Simulation summary

When a surface Co atom (bonded to 7 Si, and to C of the adsorbate; 0.5 Å below the adsorbate-free surface's top heavy atom) beside reacted CF2 (split into CF (on Co and Si) and F (on Si)) on adsorbate-free (111) surface of CoSi₂ with Si/Co/Si as its top three atomic layers (coverage 0.91 per nm²) is calculated with RPBE ΔSCF on r2SCAN+rVV10 geometries (remark: its lab check passed, but had no case like this; other products may be lower), the core-level Co 2p3/2 binding-energy shift (relative to the substrate's own line) is -0.23 eV.
We ran RPBE ΔSCF on r2SCAN+rVV10 geometries on a surface Co atom (bonded to 9 Co, and to P of the adsorbate; 0.1 Å above the adsorbate-free surface's top heavy atom) beside reacted PH3 (split into PH2 (on Co) and H (on Co)) on bare (0001)-oriented cobalt surface (coverage 1.19 per nm²) (remark: its lab check passed, but had no case like this; other products may be lower; about the mean of a spin-split line) and found that its core-level Co 2p3/2 binding-energy shift (relative to the substrate's own line) is -0.05 eV.